Simulation summary

alpha-Al2O3, Ge-Ga pair (GeAl–GaAl), charge 0, spin 1/2, about C3 symmetry, nucleus: Al with 6 O at 1.84 to 1.98 Å, 3.59 Å from the atom with the most spin, mean of 3 alike by DD-PBE0 on HSE06 geometries (remark: this charge is never the stable one; the isotropic part lacks core polarization) -> a_iso(²⁷Al) 6.10 MHz, b(²⁷Al) = (A∥ − A_iso)/2 0.61 MHz